Calculated properties

## orthorhombic lutetium zirconium oxide Lu2ZrO5 (#63), at 300 kelvin
r2SCAN results
a-axis lattice thermal conductivity: 13 W/m·K
b-axis lattice thermal conductivity: 8.7 W/m·K
lattice thermal conductivity along [001]: 14 W/m·K

## tetragonal thallium palladium chloride Tl2PdCl4 (#123), at 300 kelvin
r²SCAN+rVV10 results
a-axis lattice thermal conductivity: 0.55 W/m·K
b-axis lattice thermal conductivity: 0.55 W/m·K
lattice thermal conductivity along [001]: 0.59 W/m·K

## BeZnSi2As4 (I-4), at 600 K
r2SCAN results
a-axis lattice thermal conductivity: 18 W/m·K
b-axis lattice thermal conductivity: 18 W/m·K
lattice thermal conductivity along [001]: 16 W/m·K

## MnSeS (R3m), at 600 K
r²SCAN+rVV10 results
a-axis lattice thermal conductivity: 17 W/m·K
b-axis lattice thermal conductivity: 17 W/m·K
lattice thermal conductivity along [001]: 1.1 W/m·K

## tetragonal cesium tantalum oxide Cs8Ta6O19 (#87), at 600 kelvin
r2SCAN results
lattice thermal conductivity: 0.40 W/m·K
phonon thermal conductivity of the isotopically pure crystal: 0.40 W/m·K
lattice thermal conductivity including grain-boundary scattering (100 nm grains): 0.39 W/m·K
phonon thermal diffusivity: 0.22 mm²/s
CV/V: 1.84 MJ/(m³ K)
mode-heat-capacity-weighted average anharmonic linewidth as a percentage of frequency: 6.7

## rhombohedral Sr6YSc(BO3)6 (#148), at 300 kelvin
r2SCAN results
a-axis lattice thermal conductivity: 1.6 W/m·K
b-axis lattice thermal conductivity: 1.6 W/m·K
lattice thermal conductivity along [001]: 1.8 W/m·K

## monoclinic BaTeO4 (#14), at 300 kelvin
r2SCAN results
lattice thermal conductivity: 2.1 W/m·K
phonon thermal conductivity of the isotopically pure crystal: 2.1 W/m·K
lattice thermal conductivity including grain-boundary scattering (100 nm grains): 1.7 W/m·K
phonon thermal diffusivity: 1.1 mm²/s
CV/V: 1.87 MJ/(m³ K)
mode-heat-capacity-weighted average anharmonic linewidth as a percentage of frequency: 1.8

## orthorhombic mercury beryllium telluride HgBeTe2 (#26), at 300 kelvin
r²SCAN+rVV10 results
lattice thermal conductivity: 2.1 W/m·K
phonon thermal conductivity of the isotopically pure crystal: 2.1 W/m·K
lattice thermal conductivity including grain-boundary scattering (100 nm grains): 1.3 W/m·K
phonon thermal diffusivity: 1.6 mm²/s
CV/V: 1.36 MJ/(m³ K)
mode-heat-capacity-weighted average anharmonic linewidth as a percentage of frequency: 2.3

## trigonal Sr3SeS2 (#164), at 300 kelvin
r²SCAN+rVV10 results
lattice thermal conductivity: 7.9 W/m·K
phonon thermal conductivity of the isotopically pure crystal: 8.0 W/m·K
lattice thermal conductivity including grain-boundary scattering (100 nm grains): 5.1 W/m·K
phonon thermal diffusivity: 5.6 mm²/s
CV/V: 1.40 MJ/(m³ K)
mode-heat-capacity-weighted average anharmonic linewidth as a percentage of frequency: 0.93

## TiGe2O6 (C2/c), at 300 K
r2SCAN results
a-axis lattice thermal conductivity: 2.8 W/m·K
b-axis lattice thermal conductivity: 2.6 W/m·K
lattice thermal conductivity along [001]: 5.1 W/m·K

## tetragonal CaAlGeF (#129), at 600 kelvin
r2SCAN results
lattice thermal conductivity: 2.6 W/m·K
phonon thermal conductivity of the isotopically pure crystal: 2.6 W/m·K
lattice thermal conductivity including grain-boundary scattering (100 nm grains): 2.3 W/m·K
phonon thermal diffusivity: 1.2 mm²/s
CV/V: 2.25 MJ/(m³ K)
mode-heat-capacity-weighted average anharmonic linewidth as a percentage of frequency: 4.4

## alpha-CoV2O6 (C2/m), at 600 K
r²SCAN+U results
a-axis lattice thermal conductivity: 2.4 W/m·K
b-axis lattice thermal conductivity: 4.1 W/m·K
lattice thermal conductivity along [001]: 2.4 W/m·K

## orthorhombic SrMn3(PO4)3 (#74), at 300 kelvin
r²SCAN+U results
a-axis lattice thermal conductivity: 3.5 W/m·K
b-axis lattice thermal conductivity: 3.0 W/m·K
lattice thermal conductivity along [001]: 4.4 W/m·K

## tetragonal cobalt chromium tungsten oxide CoCrWO6 (#102), at 600 kelvin
r²SCAN+U results
a-axis lattice thermal conductivity: 10 W/m·K
b-axis lattice thermal conductivity: 10 W/m·K
lattice thermal conductivity along [001]: 11 W/m·K

## YAlCO (P63mc), at 300 K
r2SCAN results
lattice thermal conductivity: 20 W/m·K
phonon thermal conductivity of the isotopically pure crystal: 20 W/m·K
lattice thermal conductivity including grain-boundary scattering (100 nm grains): 10 W/m·K
phonon thermal diffusivity: 8.8 mm²/s
CV/V: 2.32 MJ/(m³ K)
mode-heat-capacity-weighted average anharmonic linewidth as a percentage of frequency: 1.3

## triclinic MnP2O7 (#2), at 600 kelvin
r²SCAN+U results
lattice thermal conductivity: 4.0 W/m·K
phonon thermal conductivity of the isotopically pure crystal: 4.0 W/m·K
lattice thermal conductivity including grain-boundary scattering (100 nm grains): 3.4 W/m·K
phonon thermal diffusivity: 1.3 mm²/s
CV/V: 2.97 MJ/(m³ K)
mode-heat-capacity-weighted average anharmonic linewidth as a percentage of frequency: 2.6

## orthorhombic cadmium beryllium selenide CdBe2Se3 (#43), at 600 kelvin
r2SCAN results
lattice thermal conductivity: 3.0 W/m·K
phonon thermal conductivity of the isotopically pure crystal: 3.1 W/m·K
lattice thermal conductivity including grain-boundary scattering (100 nm grains): 1.7 W/m·K
phonon thermal diffusivity: 1.6 mm²/s
CV/V: 1.94 MJ/(m³ K)
mode-heat-capacity-weighted average anharmonic linewidth as a percentage of frequency: 2.3

## rhombohedral nickel manganese chromium oxide NiMnCr2O6 (#146), at 300 kelvin
r²SCAN+U results
lattice thermal conductivity: 29 W/m·K
phonon thermal conductivity of the isotopically pure crystal: 30 W/m·K
lattice thermal conductivity including grain-boundary scattering (100 nm grains): 13 W/m·K
phonon thermal diffusivity: 9.4 mm²/s
CV/V: 3.08 MJ/(m³ K)
mode-heat-capacity-weighted average anharmonic linewidth as a percentage of frequency: 0.61

## Mo3Al8 (C2/m), at 600 K
r2SCAN results
lattice thermal conductivity: 6.8 W/m·K
phonon thermal conductivity of the isotopically pure crystal: 6.9 W/m·K
lattice thermal conductivity including grain-boundary scattering (100 nm grains): 5.4 W/m·K
phonon thermal diffusivity: 2.6 mm²/s
CV/V: 2.67 MJ/(m³ K)
mode-heat-capacity-weighted average anharmonic linewidth as a percentage of frequency: 1.5

## orthorhombic strontium copper oxide Sr3Cu2O5 (#71), at 300 kelvin
r2SCAN results
lattice thermal conductivity: 7.3 W/m·K
phonon thermal conductivity of the isotopically pure crystal: 7.4 W/m·K
lattice thermal conductivity including grain-boundary scattering (100 nm grains): 4.9 W/m·K
phonon thermal diffusivity: 2.9 mm²/s
CV/V: 2.55 MJ/(m³ K)
mode-heat-capacity-weighted average anharmonic linewidth as a percentage of frequency: 2.3

## NaNiH3 (Pm-3m), at 300 K
r2SCAN results
lattice thermal conductivity: 37 W/m·K
phonon thermal conductivity of the isotopically pure crystal: 46 W/m·K
lattice thermal conductivity including grain-boundary scattering (100 nm grains): 24 W/m·K
phonon thermal diffusivity: 14 mm²/s
CV/V: 2.65 MJ/(m³ K)
mode-heat-capacity-weighted average anharmonic linewidth as a percentage of frequency: 1.1

## In2Te5(I) (Cc), at 600 K
r²SCAN+rVV10 results
a-axis lattice thermal conductivity: 1.4 W/m·K

## orthorhombic Hf-Zr-Ga compound HfZrGa (#69), at 300 kelvin
r2SCAN results
remark: metallic, and in good metals electrons carry most of the heat; the lattice part leaves out scattering by electrons, so may be too high
a-axis lattice thermal conductivity: 8.7 W/m·K
b-axis lattice thermal conductivity: 7.3 W/m·K
lattice thermal conductivity along [001]: 7.7 W/m·K

## BeSiAsP (I212121), at 600 K
r2SCAN results
a-axis lattice thermal conductivity: 42 W/m·K
b-axis lattice thermal conductivity: 44 W/m·K
lattice thermal conductivity along [001]: 38 W/m·K

## tetragonal barium yttrium platinum oxide BaY2PtO5 (#127), at 300 kelvin
r2SCAN results
lattice thermal conductivity: 3.2 W/m·K
phonon thermal conductivity of the isotopically pure crystal: 3.2 W/m·K
lattice thermal conductivity including grain-boundary scattering (100 nm grains): 2.7 W/m·K
phonon thermal diffusivity: 1.3 mm²/s
CV/V: 2.46 MJ/(m³ K)
mode-heat-capacity-weighted average anharmonic linewidth as a percentage of frequency: 3.4

## monoclinic Sr2Cu(BO3)2 (#12), at 600 kelvin
r2SCAN results
lattice thermal conductivity: 1.7 W/m·K
phonon thermal conductivity of the isotopically pure crystal: 1.8 W/m·K
lattice thermal conductivity including grain-boundary scattering (100 nm grains): 1.6 W/m·K
phonon thermal diffusivity: 0.58 mm²/s
CV/V: 3.03 MJ/(m³ K)
mode-heat-capacity-weighted average anharmonic linewidth as a percentage of frequency: 7.0

## Gd2VO4(AsO4) (I-4m2), at 300 K
r2SCAN results
lattice thermal conductivity: 8.3 W/m·K
phonon thermal conductivity of the isotopically pure crystal: 8.4 W/m·K
lattice thermal conductivity including grain-boundary scattering (100 nm grains): 5.4 W/m·K
phonon thermal diffusivity: 3.7 mm²/s
CV/V: 2.26 MJ/(m³ K)
mode-heat-capacity-weighted average anharmonic linewidth as a percentage of frequency: 1.6

## orthorhombic potassium sodium gallium phosphide K2NaGaP2 (#72), at 300 kelvin
r²SCAN+rVV10 results
lattice thermal conductivity: 2.6 W/m·K
phonon thermal conductivity of the isotopically pure crystal: 2.6 W/m·K
lattice thermal conductivity including grain-boundary scattering (100 nm grains): 2.0 W/m·K
phonon thermal diffusivity: 1.7 mm²/s
CV/V: 1.56 MJ/(m³ K)
mode-heat-capacity-weighted average anharmonic linewidth as a percentage of frequency: 1.9

## tetragonal Zn2GeTe4 (#121), at 600 kelvin
r²SCAN+rVV10 results
a-axis lattice thermal conductivity: 1.9 W/m·K
b-axis lattice thermal conductivity: 1.9 W/m·K
lattice thermal conductivity along [001]: 2.6 W/m·K

## orthorhombic cesium samarium copper selenide CsSm2CuSe4 (#63), at 300 kelvin
r²SCAN+rVV10 results
a-axis lattice thermal conductivity: 3.0 W/m·K
b-axis lattice thermal conductivity: 1.6 W/m·K
lattice thermal conductivity along [001]: 1.7 W/m·K

## chalcopyrite MgSiAs2 (#122), at 300 kelvin
r2SCAN results
lattice thermal conductivity: 21 W/m·K
phonon thermal conductivity of the isotopically pure crystal: 21 W/m·K
lattice thermal conductivity including grain-boundary scattering (100 nm grains): 8.3 W/m·K
phonon thermal diffusivity: 13 mm²/s
CV/V: 1.57 MJ/(m³ K)
mode-heat-capacity-weighted average anharmonic linewidth as a percentage of frequency: 0.54

## Ag3InGa2Se6 (I-4), at 300 K
r²SCAN+rVV10 results
a-axis lattice thermal conductivity: 0.49 W/m·K
b-axis lattice thermal conductivity: 0.49 W/m·K
lattice thermal conductivity along [001]: 0.43 W/m·K